DFT results

- HfW₃Si₄ in Pmm2: DFT-PBEsol mass per unit volume 11.52 g/cm³, mean nearest-neighbour distance 2.543 angstrom, a 3.091 angstrom, cell length b 7.637 angstrom, c-axis length 5.145 angstrom, average nearest-neighbor distance at the 12-coordinate Hf site 2.852 angstrom
- RbNaSeO4 in P-3m1: DFT-PBEsol mass per unit volume 3.672 g/cm³, mean nearest-neighbour distance 1.934 angstrom, a 5.879 angstrom, c-axis length 7.596 angstrom, average first-shell bond length around the Rb site 2.597 angstrom
- Li₂ScTaCo₄ in R3̄m: DFT-PBE mass per unit volume 7.716 g/cm³, mean nearest-neighbour distance 2.498 angstrom, a 4.169 angstrom, c-axis length 20.40 angstrom, average first-shell bond length around the Co site 2.650 angstrom
- InLiTe in Pnma: DFT-PBEsol mass per unit volume 5.353 g/cm³, mean nearest-neighbour distance 2.899 angstrom, a 8.962 angstrom, cell length b 4.615 angstrom, c-axis length 7.480 angstrom, average nearest-neighbor distance at the 16-coordinate In site 3.650 angstrom
- ordered Pd₂Ge₀.₅Si₀.₅ in P6̄m2: DFT-PBE mass per unit volume 9.790 g/cm³, mean nearest-neighbour distance 2.572 angstrom, a 4.252 angstrom, c-axis length 5.703 angstrom, average first-shell bond length around the Pd site 2.795 angstrom
- Ru₃Pt₂ in P3̄m1: DFT-PBE mass per unit volume 13.93 g/cm³, mean nearest-neighbour distance 2.543 angstrom, a 4.233 angstrom, c-axis length 5.325 angstrom, average nearest-neighbor distance at the 11-coordinate Pt site 2.712 angstrom
- CSn9 in I-4: DFT-r2SCAN mass per unit volume 5.913 g/cm³, mean nearest-neighbour distance 2.527 angstrom, a 9.831 angstrom, c-axis length 6.279 angstrom
- hexagonal Ta₅Si₃: DFT-PBEsol mass per unit volume 13.04 g/cm³, mean nearest-neighbour distance 2.589 angstrom, a 7.464 angstrom, c-axis length 5.220 angstrom, shortest distance between tantalum and a neighbouring atom 2.582 angstrom; vs lab value: density 13.06 g/cm³ (hexagonal, theoretical density), a = 7.474, c = 5.225 Å (hexagonal)
- TiSn₃S₈ in P3̄m1: PBE+D3(BJ) mass per unit volume 4.252 g/cm³, mean nearest-neighbour distance 2.540 angstrom, a 3.601 angstrom, c-axis length 22.97 angstrom, average nearest-neighbor distance at the 3-coordinate S site 2.540 angstrom
- SbB₆N₇ in Fmm2: r2SCAN+D3(BJ) mass per unit volume 3.338 g/cm³, mean nearest-neighbour distance 1.484 angstrom, a 6.582 angstrom, cell length b 19.21 angstrom, c-axis length 4.480 angstrom, average nearest-neighbor distance at the 3-coordinate Sb site 2.058 angstrom
- MoSi2-type Ti₂Zn in I4/mmm: DFT-PBE mass per unit volume 5.465 g/cm³, mean nearest-neighbour distance 2.774 angstrom, a 3.004 angstrom, c-axis length 10.85 angstrom, average nearest-neighbor distance at the 12-coordinate Ti site 2.866 angstrom; vs lab value: a = 3.04, c = 10.7 Å (MoSi2 type)
- LiMnPO₄ in R3̄: DFT-PBE (remark: not the ground state) mass per unit volume 3.058 g/cm³, mean nearest-neighbour distance 1.668 angstrom, a 5.032 angstrom, c-axis length 23.30 angstrom, shortest distance between manganese and a neighbouring atom 2.110 angstrom; vs lab value: LiMnPO4 (lithiophilite, Pnma): density 3.34 g/cm³
- Te in Pm3̄m, -2.4% biaxial strain in the (001) plane: DFT-PBE mass per unit volume 6.677 g/cm³, mean nearest-neighbour distance 3.122 angstrom, shortest Te–neighbor distance in the first coordination shell 3.122 angstrom, longest Te bond length in the first coordination shell 3.255 angstrom, strain perpendicular to the (001) plane 1.752 %; vs lab value: unstrained Te (metallic, P3121): density 6.25 g/cm³ (293 K)
- NiAl₂ in I4/mmm: DFT-PBEsol mass per unit volume 4.732 g/cm³, mean nearest-neighbour distance 2.529 angstrom, a 3.147 angstrom, c-axis length 7.982 angstrom, average nearest-neighbor distance at the 12-coordinate Al site 2.704 angstrom
- WSTe in P6̄m2: r2SCAN+D3(BJ) mass per unit volume 8.898 g/cm³, mean nearest-neighbour distance 2.570 angstrom, a 3.334 angstrom, c-axis length 13.32 angstrom, average nearest-neighbor distance at the 6-coordinate W site 2.570 angstrom
- BaNi₄PbSi₂ in P6̄m2: DFT-PBEsol mass per unit volume 7.806 g/cm³, mean nearest-neighbour distance 2.487 angstrom, a 3.912 angstrom, c-axis length 10.20 angstrom, average nearest-neighbor distance at the 14-coordinate Ba site 3.409 angstrom
- GaAlInP3 in P1: DFT-PBEsol mass per unit volume 3.853 g/cm³, mean nearest-neighbour distance 2.385 angstrom, a 7.912 angstrom, cell length b 7.912 angstrom, c-axis length 9.671 angstrom
- WS₃ in P6/mmm: DFT-PBEsol mass per unit volume 4.263 g/cm³, mean nearest-neighbour distance 2.323 angstrom, a 9.028 angstrom, c-axis length 4.637 angstrom, average nearest-neighbor distance at the 2-coordinate S site 2.325 angstrom
- LiSbTe₂ in R3̄m: DFT-PBEsol mass per unit volume 5.828 g/cm³, mean nearest-neighbour distance 2.993 angstrom, a 4.274 angstrom, c-axis length 20.75 angstrom, average nearest-neighbor distance at the 6-coordinate Te site 3.013 angstrom
- B3Ta3N8 in P-6: DFT-PBEsol mass per unit volume 7.314 g/cm³, mean nearest-neighbour distance 1.685 angstrom, a 7.610 angstrom, c-axis length 3.112 angstrom, average nearest-neighbor distance at the 4-coordinate Ta site 1.923 angstrom
- In3P2Sb in I-4m2: DFT-PBEsol mass per unit volume 5.175 g/cm³, mean nearest-neighbour distance 2.609 angstrom, a 4.310 angstrom, c-axis length 18.24 angstrom, average nearest-neighbor distance at the 4-coordinate P site 2.577 angstrom
- NiN in F-43m: DFT-PBEsol (remark: doubtful) mass per unit volume 6.226 g/cm³
- S in P3₁21: DFT-r2SCAN mass per unit volume 1.980 g/cm³, mean nearest-neighbour distance 2.071 angstrom, c-axis length 4.398 angstrom, average nearest-neighbor distance at the 2-coordinate S site 2.071 angstrom; vs lab value: S (S7): density 2.09 g/cm³
- Ge₂HfN₄ in P2₁/m: DFT-PBEsol mass per unit volume 6.626 g/cm³, mean nearest-neighbour distance 1.875 angstrom, a 8.035 angstrom, cell length b 3.183 angstrom, c-axis length 8.216 angstrom, angle β between the conventional lattice vectors a and c 115.1 deg